DFT results

According to HSE06 on r2SCAN geometries, F-43m AlAs with [O_As] = 1.4×10²¹ cm⁻³ (6.25% of As sites) (periodic array of neutral dopants, at the undoped r2SCAN lattice, site symmetry 3m, no spin-orbit coupling) (remark: not checked against measurements) has a calculated centre of gravity of the majority-spin impurity band in the band gap above the top of the valence band of 1.09 eV, a calculated E_bottom(in-gap impurity band, majority spin) − EV of 0.65 eV, a calculated energy above Ev of the top of the majority-spin impurity band in the band gap of 1.17 eV, a fractional occupancy f of the majority-spin impurity band within the gap of 100 %, a degree of localisation on O of the majority-spin impurity band in the gap of 12 % and a contribution of the atoms neighboring O to the majority-spin in-gap impurity band of 36 %.

According to LAK on r2SCAN geometries, F-43m GaSb with [C_Ga] = 1.1×10²¹ cm⁻³ (6.25% of Ga sites) (periodic array of neutral dopants, at the undoped r2SCAN+rVV10 lattice, no spin-orbit coupling) (remark: not checked against measurements; its carriers are neither clearly free nor bound) has a calculated centre of gravity of the majority-spin impurity band in the band gap above the top of the valence band of 0.57 eV, a calculated E_bottom(in-gap impurity band, majority spin) − EV of 0.00 eV, a calculated energy above Ev of the top of the majority-spin impurity band in the band gap of 0.74 eV, a fractional occupancy f of the majority-spin impurity band within the gap of 61 %, a degree of localisation on C of the majority-spin impurity band in the gap of 13 % and a contribution of the atoms neighboring C to the majority-spin in-gap impurity band of 41 %.

At the TASK on r2SCAN geometries level, F-43m AlP with [C_Al] = 1.5×10²¹ cm⁻³ (6.25% of Al sites) (periodic array of neutral dopants, at the undoped r2SCAN lattice, no spin-orbit coupling) (remark: not checked against measurements) shows a calculated centre of gravity of the majority-spin impurity band in the band gap above the top of the valence band of 1.78 eV, a calculated E_bottom(in-gap impurity band, majority spin) − EV of 1.57 eV, a calculated energy above Ev of the top of the majority-spin impurity band in the band gap of 1.87 eV, a fractional occupancy f of the majority-spin impurity band within the gap of 97 %, a degree of localisation on C of the majority-spin impurity band in the gap of 25 % and a contribution of the atoms neighboring C to the majority-spin in-gap impurity band of 44 %.

At the LAK on r2SCAN geometries level, Pb-doped InGaZnO4 (R3m, 25% of Ga sites substituted, 3.1×10²¹ cm⁻³) (crystal with Ga and Zn in separate layers, periodic array of neutral dopants, at the undoped r2SCAN lattice, no spin-orbit coupling) (remark: not checked against measurements; its carriers are neither clearly free nor bound) shows a calculated centre of gravity of the majority-spin impurity band in the band gap above the top of the valence band of 1.82 eV, a calculated E_bottom(in-gap impurity band, majority spin) − EV of 0.78 eV, a calculated energy above Ev of the top of the majority-spin impurity band in the band gap of 2.12 eV, a fractional occupancy f of the majority-spin impurity band within the gap of 87 %, a degree of localisation on Pb of the majority-spin impurity band in the gap of 34 % and a contribution of the atoms neighboring Pb to the majority-spin in-gap impurity band of 49 %.